DFT results

DFT (PBEsol) gives BCoNi (space group No. 39) (ε_biax = -0.75% in the (100) plane) (remark: doubtful) a net moment of 0.20 μB per atom.
PET-OMAD-S (machine-learned potential) predicts that AgPd5 (space group No. 123) has an energy of formation of 0.00 eV per atom.
PET-OMat-S (machine-learned potential) predicts that Ba5O14V5 (space group No. 164) (ε_biax = +0.5% in the (0001) plane) has a volume of 15.3 Å³ per atom.
r2SCAN meta-GGA gives orthorhombic Bi2Se3 (space group Pnma) (+1.5% uniaxial strain along [010], other dimensions held) a hole mass (harmonic mean over directions) of 0.558 m_e, an energy relative to the unstrained cell of 1.417 meV/atom and a uniaxial stress, positive in tension of 1.062 GPa. Measurements on unstrained Bi2Se3 (R-3m) find a hole mass of 0.125 m_e.